[N12] Pd3Au (space group R-3m): average volume per atom = 15.4 Å³/atom